Calculated properties

r2SCAN on HSE06 geometries gives a defect pair of a scandium-on-silicon substitution and a boron-on-silicon substitution (Sc$_{Si}$–B$_{Si}$) in 4H-SiC (4H polytype, charge -1, spin 1/2, on the hexagonal site of Si and the quasi-cubic site of Si, about Cs symmetry, nucleus: C with 4 Si at 1.87 to 1.90 Å, 2.81 Å from the atom with the most spin, mean of 2 alike) (remark: in a test radical the isotropic part was over 25% off the all-electron value) an A$_{iso}$(¹³C) of 19.6 MHz and a dipolar ¹³C hyperfine coupling constant T (A∥ = a$_{iso}$ + 2T) of 5.64 MHz. PBEsol on HSE06 geometries predicts that substitutional beryllium (Be$_{C}$) in C (Fd$\bar{3}$m) (charge +1, spin 3/2, about Td symmetry, nucleus: C with 3 C at 1.51 Å and 1 Be at 1.70 Å, 1.7 Å from the atom with the most spin, mean of 4 alike) has an A$_{iso}$(¹³C) of 9.46 MHz, a dipolar ¹³C hyperfine coupling constant T (A∥ = a$_{iso}$ + 2T) of 8.79 MHz and a Voronoi spin population of the atom of 0.225 electrons.